First-principles data

compound & symmetry & functional & remark & result & observed \\
\hline
orthorhombic RbCuHfS$_3$ & No. 63 & HSE & - & volume per atom 22.7 Å³ per atom & - \\
orthorhombic Ca$_3$Al$_4$O$_9$ & No. 35 & HSE & - & calculated electronic band gap 5.66 eV & - \\
trigonal GeSbTe$_2$I & No. 150 & r²SCAN+rVV10 & - & volume per atom 33.5 Å³ per atom & - \\
1T-chromium ditelluride & No. 164 & r²SCAN+D4 & - & shear modulus 16 GPa; Young's modulus (Y) 41 GPa & - \\
6H-perovskite Ba$_3$CdRu$_2$O$_9$ & - & r²SCAN & - & volume per atom 14.6 Å³ per atom & - \\
triclinic Mg$_6$Cd$_6$Sn$_{12}$P$_{23}$I & No. 1 & HSEsol & - & net magnetic moment μ 0.00 μB per atom & - \\
trigonal Hf$_7$Se$_{12}$S$_2$ & No. 147 & r²SCAN+rVV10 & - & mass density 7.29 g cm⁻³; energy relative to competing phases 58 meV atom⁻¹; atomization energy per atom 5.60 eV per atom & - \\
orthorhombic Ge$_4$TeSe$_3$ & No. 31 & r²SCAN+rVV10 & - & mass density 5.62 g cm⁻³; energy relative to competing phases 69 meV atom⁻¹; atomization energy per atom 3.49 eV per atom & - \\
Li4BaSrCaSi2N6 & C2 & r²SCAN & - & mass density 3.89 g cm⁻³; energy relative to competing phases 38 meV atom⁻¹; atomization energy per atom 4.39 eV per atom & - \\
tetragonal In$_7$GaAl$_8$As$_{16}$ & No. 81 & r²SCAN & - & net magnetic moment μ 0.00 μB per atom & - \\
monoclinic Bi$_2$Cr$_3$O$_{12}$(010) slab & No. 15 & HSE06, as a correction to r²SCAN+rVV10 & - & HSE06 ionization potential 8.25 eV; HSE06 electron affinity of the most stable surface 5.65 eV & - \\
10H-ZnS & P63mc & HSE & - & calculated electronic band gap 3.29 eV & ZnS (zincblende, F-43m): band gap = 3.7 eV (300 K) \\
orthorhombic LuMnB$_2$ & No. 62 & r²SCAN & - & mass density 9.01 g cm⁻³; energy relative to competing phases 49 meV atom⁻¹; atomization energy per atom 5.53 eV per atom; N(E$_F$) 0.17 per eV per atom & - \\
rhombohedral Rh$_2$Ge$_3$Te$_3$ & No. 148 & r²SCAN & - & volume per atom 22.7 Å³ per atom & - \\
tetragonal Na$_6$SbP(101) slab & No. 141 & r²SCAN & - & γ$_{surf}$ 0.39 J m-2 & - \\
monoclinic Bi$_2$BeTa$_2$O$_9$ & No. 9 & r²SCAN & - & ΔE$_f$ -2.42 eV per atom & - \\
tetragonal Ba$_3$NiScGeO$_4$ & No. 129 & r²SCAN+rVV10 & - & ΔE$_f$ -2.57 eV per atom & - \\
tetragonal CsHf$_{10}$CoZn$_3$Bi$_4$ & No. 99 & r²SCAN & - & maximum atomic magnetic moment μ$_{max}$ 1.68 μ_B; net magnetization 0.00 T; absolute spin polarisation at the Fermi level 0.00 %; ferromagnetic stabilization energy relative to the lowest competing magnetic order -4 meV per magnetic atom & - \\
triclinic Mn$_{15}$Si$_{17}$O$_{48}$(011) slab & No. 1 & r²SCAN+U & may be polar & γ$_{surf}$ 1.02 J m-2 & - \\
tetragonal Zr$_2$MoSi$_2$(211) slab & No. 127 & r²SCAN & - & γ$_{surf}$ 2.17 J m-2 & - \\
trigonal LaAl$_2$Ge$_2$ & No. 164 & r²SCAN & - & mass density 5.00 g cm⁻³; energy relative to competing phases -34 meV atom⁻¹; atomization energy per atom 4.33 eV per atom; N(E$_F$) 0.35 per eV per atom & - \\
zinc silicate phase II(110) slab & - & band alignment in G0W0 (on r²SCAN's bands) & about 1.3 eV less on a face of like energy & G0W0 ionization potential 9.85 eV; depth of the G0W0 quasiparticle conduction band edge below the vacuum level 4.12 eV & - \\
orthorhombic MnIrSi & No. 62 & r²SCAN & - & maximum atomic magnetic moment μ$_{max}$ 3.86 μ_B; net magnetization 0.00 T; absolute spin polarisation at the Fermi level 0.00 %; ferromagnetic stabilization energy relative to the lowest competing magnetic order -24 meV per magnetic atom & ordered moment = 3.8 μB (for Mn, non-collinear cycloidal magnetic structure, neutron scattering) \\
monoclinic Na$_2$NbSbO$_6$ & No. 14 & an optimally tuned hybrid with spin-orbit coupling & - & calculated electronic band gap 5.00 eV & - \\